1. bare a-InGaZnO4 surface, N atom (bonded to 2 C and Hf, and to Zn of the surface) of intact adsorbed HfCp(NMe2)3, surface concentration Γ = 0.86 nm⁻²: HSE06 ΔSCF on r²SCAN+rVV10 geometries (remark: its lab check passed, but had no case like this; one small patch, and a learned potential made the glass) core-level N 1s binding energy (from the vacuum level of the adsorbate-free surface, calibrated to one measured line) 404.37 eV
2. OH/H-terminated Si(100)-(2×1) (one of each per dimer, all OH on the same side of the dimer row), band of the skeletal bend at N bonded to two C and Hf (mixed with the skeletal bend at Hf bonded to three N and O; 2 modes per cell) at the reacting site after the step O-H* + Hf(NEtMe)4 → O-Hf(NEtMe)3* + HNEtMe, lateral cell size 1.2 nm²: r²SCAN+rVV10 (remark: the product may have lower forms) share of the named motion in the band 37 %
3. bare Ru(0001), MoCl5 adsorbed on a full inhibitor layer of bis(dimethylamino)dimethylsilane (bound by SiMe2(NMe2)2 → SiC6H17N2* + ½ H2; 1.9 per nm²), less one molecule per cell,, 1.57 nm² cell: transition-state theory on optB88-vdW//r²SCAN+rVV10 (remark: not checked against measurements; with estimated vibrations) Arrhenius activation energy of molecular desorption (400 °C) 5.20 eV, log10 of the rate constant of molecular desorption in s⁻¹ (250 °C) -31.5, log10 of the rate constant of molecular desorption in s⁻¹ (400 °C) -20.3, log10 of the rate constant of molecular desorption in s⁻¹ (550 °C) -13.2
4. single Zn atom adsorbed on clean GaN(10-10): transition-state theory on HSE06//r²SCAN+rVV10 with r²SCAN+rVV10's prefactor (remark: the same calculation in r2SCAN+rVV10 missed its lab check on barriers) rate per path of hopping in the easiest direction (25 °C) 460 s⁻¹, rate per path of hopping in the easiest direction (100 °C) 58000 s⁻¹, rate per path of hopping in the easiest direction (250 °C) 1.4e+07 s⁻¹, rate per path of hopping in the easiest direction (400 °C) 3.1e+08 s⁻¹
5. polar orthorhombic Hf0.5Zr0.5O2 (space group 29) with a cation-site Ge fraction of 6.25%, Hf15Zr15Ge2O64 SQS (one configuration), (001) film, in-plane strain +2% biaxial, single domain, long axis labelled 1, polarization axis labelled 3 with its sense taken from the fluorite parent: DFT (PBEsol) (remark: not checked against measurements) piezoelectric constant e33 -2.32 C/m², piezoelectric constant e31 -3.42 C/m², piezoelectric constant e32 -1.92 C/m², piezoelectric constant e15 -0.70 C/m², piezoelectric constant e24 0.62 C/m²
6. antipolar Pbca phase of HfO2 with 6.25% cation-site Al and 3.12% anion-site F substitution, zero pressure, one Hf30Al2O62F2 SQS: DFT-LDA (remark: not checked against measurements) energy relative to the polar Pca21 phase -5.2 meV per formula unit
7. B3-type Al0.83Sc0.17N with Lu at 4.17% cation-site occupancy, zero pressure, one Al38Sc8Lu2N48 SQS: r²SCAN+rVV10 (remark: not checked against measurements) lattice constant a 4.478 Å
8. a Si vacancy with added H near the interface of HfO2/SiO2 on Si0.75Ge0.25(001) strained to Si, 3.1 Å into the Si0.75Ge0.25 from interface 1, the upper (001) face of Si0.75Ge0.25 against SiO2: HSE06 hybrid DFT (remark: one site in one model; this method missed its lab check) isotropic Si-29 hyperfine coupling of the atom with the most spin (charge state 0) -255.1 MHz
9. a free-standing (111) film of 5 cation layers cut from polar orthorhombic (Pca21) ZrO2, polar axis c, with 3 H2O taken up on each face per 46 Å² cell: LDA on r²SCAN+rVV10 geometries (remark: the same calculation in r2SCAN+rVV10 missed its lab check; includes the effect of the field from its faces' net charge) energy change from the bare film (per H2O taken up, negative if favorable) -1.643 eV
10. surface V_Al on RhAl(111) (CsCl prototype, Al termination), lowest-energy termination, no surface reconstruction: RPBE (remark: not checked against measurements; this ideal face wouldn't be stable in equilibrium) effective formation energy (against the bulk, stoichiometric crystal at 300 °C) 0.45 eV
11. Mo (Im-3m, No. 229), under [210] uniaxial tensile stress: DFT (PBEsol) (remark: not checked against measurements) engineering tensile strain at the peak stress 12.5 %
12. clean RuAl(110) surface, surface Al atom (bonded to 6 Ru and 4 Al, and to Ru of the adsorbate; 0.3 Å below the adsorbate-free surface's top heavy atom) beside intact adsorbed (benzene)(1,3-cyclohexadiene)ruthenium, surface concentration Γ = 1.00 nm⁻²: PBEsol ΔSCF on r²SCAN+rVV10 geometries (remark: its lab check passed, but had no case like this; partly dissociated, with a bond stretched by over 18%; at best metastable, as a reacted form is lower) core-level Al 2p3/2 binding-energy shift (relative to the substrate's own line) -0.13 eV
13. fcc Au(111) capped by fcc Cu(111), stack given from the bottom upwards, 3:4 matched surface cells, coherency strain up to 0.1%, azimuthal misorientation 30° between successive crystals' close-packed rows: r²SCAN + Landauer transport (remark: this method missed its lab check; an idealized interface) specific resistance 0.266 fΩ m², mean electron reflection probability (incident from the lower Au) 9.15 %, mean electron reflection probability (incident from the upper Cu) 31.6 %, Landauer conductance per area 0.7640 ×10¹⁵ S/m²
14. β-Si3N4(0001) with 6.0 OH/nm² and 6.0 NH/nm², reaction O-H* + MoO2(acac)2 → O-MoO2(acac)* + Hacac (MoO2(acac)2 = bis(acetylacetonato)dioxomolybdenum), 1.50 nm² slab cell, gas phase at 10 Pa: transition-state theory on HSE06-D3(BJ)//r²SCAN+rVV10 (remark: r2SCAN+rVV10 missed its lab check on sticking probabilities; the slab has a lower form) Arrhenius activation energy of the reaction from the adsorbed state (250 °C) 0.73 eV, log10 of the rate constant of the reaction from the adsorbed state in s⁻¹ (250 °C) 5.5, log10 of the reverse rate constant in s⁻¹ (250 °C) 8.4, log10 of the reaction probability per collision (250 °C) -0.8
15. gas-phase reaction HfCl2(OiPr)2 → HfCl(OiPr)2 + Cl: ωB97M-V//PBE0-D3(BJ) (remark: not checked against measurements) bond dissociation enthalpy at 298 K 520.8 kJ/mol, Gibbs energy of reaction at 298 K and 1 bar 480 kJ/mol, Gibbs energy of reaction at 500 K and 1 bar 451 kJ/mol, Gibbs energy of reaction at 700 K and 1 bar 423 kJ/mol
16. amorphous HfO2/amorphous InGaZnO4 heterostructure, O vacancy (charge +2; 5.2 Å into the amorphous InGaZnO4 from the interface; nearest its centre are In at 2.1 Å, O at 2.2 Å and O at 2.4 Å) in a stack: PBEsol on HSE06 geometries (remark: atoms' shifts narrowly missed their lab check; one small model of the interface; includes a wider rearrangement of the stack; atoms move off their sites) initial-state O 1s binding-energy shift caused by the defect (one atom 2.7 Å from the defect's centre) 0.58 eV, initial-state O 1s binding-energy shift caused by the defect (one atom 2.8 Å from the defect's centre) 0.72 eV, initial-state Ga 2p binding-energy shift caused by the defect (one atom 2.9 Å from the defect's centre) -0.14 eV, initial-state O 1s binding-energy shift caused by the defect (one atom 3.1 Å from the defect's centre) 0.26 eV, initial-state O 1s binding-energy shift caused by the defect (one atom 3.3 Å from the defect's centre) 0.43 eV, initial-state O 1s binding-energy shift caused by the defect (one atom 3.5 Å from the defect's centre) 0.31 eV
17. the gas-phase reaction HF + SiH(OSiH3)3 → H2 + SiF(OSiH3)3, second reactant: a molecular model of a hydride; surface modeled: silica: ωB97M-V//ωB97X-D3(BJ) (remark: not checked against measurements) reaction enthalpy at 298 K -145.6 kJ/mol, Gibbs energy of reaction at 100 °C and 1 bar -137.6 kJ/mol, Gibbs energy of reaction at 200 °C and 1 bar -135.6 kJ/mol, Gibbs energy of reaction at 300 °C and 1 bar -133.7 kJ/mol, Gibbs energy of reaction at 400 °C and 1 bar -132.0 kJ/mol
18. Na interstitial in hydrogenated amorphous silicon carbonitride (a-SiCN:H, 21 at.% H), charge state +1, averaged over cells: r2SCAN meta-GGA (remark: not checked against measurements; the glass is a bond-switching model; the guest binds to a flaw of the glass in some cells) barrier to migrate 10 Å from its lowest site 1.65 eV
19. CdTe (F-43m, No. 216), (110) antiphase boundary, after in-plane translation away from the ideal configuration, under 2% in-plane biaxial compression: r2SCAN meta-GGA (remark: not checked against measurements) fault energy 1021 mJ/m²
20. BaNiSn3 (I4mm), r2SCAN structure: LAK + Boltzmann transport with a constant relaxation time (remark: the same calculation in r2SCAN missed its lab check on Hall coefficients for a constant mean free path) ordinary weak-field Hall coefficient at 295 K (negative if electron-like) (field along a) 3.75 ×10⁻¹⁰ m³/C, ordinary weak-field Hall coefficient at 295 K (negative if electron-like) (field along c) 4.50 ×10⁻¹⁰ m³/C, ordinary weak-field Hall coefficient at 295 K (negative if electron-like) (averaged over directions) 4.00 ×10⁻¹⁰ m³/C
21. gaseous acetic acid (AcOH), C atom (bonded to 3 H and C), isolated, in vacuum: HSE06 ΔSCF on r²SCAN+rVV10 geometries core-level C 1s binding energy (from the vacuum level, calibrated to one measured line) 291.61 eV, core-level C 1s binding-energy shift (relative to C bonded to 4 H in gaseous CH4) 0.77 eV
22. clean W(110) surface, reaction HfCl4 → HfCl3* + Cl* at a full inhibitor layer of methanethiol (bound by MeSH → CH3S* + ½ H2; 8.1 per nm²), less one molecule per cell,, 1.48 nm² slab cell, gas phase at 10 Pa: transition-state theory on r²SCAN+rVV10 (remark: not checked against measurements; a higher saddle may lie on the way; a lower path may exist; an unconfirmed saddle; other bonds change too; the inhibitors move aside, over an unknown barrier; the reference layer relaxed to a lower form; with estimated vibrations) log10 of the prefactor of the reaction from the adsorbed state in s⁻¹ (250 °C) 11.3, log10 of the rate constant of the reaction from the adsorbed state in s⁻¹ (250 °C) 12.6, log10 of the forward rate per site in s⁻¹, ignoring the reverse reaction (250 °C) 3.3
23. the gas-phase dissociative ionization e⁻ + CHCl3 → CHCl2 + Cl⁺ + 2 e⁻: ωB97M-V//ωB97X-D3(BJ) thermochemical threshold energy at 0 K 16.15 eV
24. amorphous Al2O3/amorphous SiO2 heterostructure, Si atom (bonded to 1 H at 1.47 Å and 3 O at 1.59 to 1.69 Å; bonded to the added H; 0.1 Å into the amorphous Al2O3 from the interface) at an O vacancy with added H (charge +1; 0.3 Å into the amorphous Al2O3 from the interface) in a stack: PBEsol ΔSCF on HSE06 geometries (remark: atoms' shifts narrowly missed their lab check; one small model of the interface; includes a wider rearrangement of the stack; the frozen core made Si's shifts 12% too large in test molecules; includes this model's interface dipole) core-level Si 2p binding-energy shift (relative to the mean line inside the amorphous SiO2 without the defect) -0.22 eV, initial-state part of the Si 2p shift (relative to the mean line inside the amorphous SiO2 without the defect) 0.04 eV, final-state (screening) part of the Si 2p shift (relative to the mean line inside the amorphous SiO2 without the defect) -0.26 eV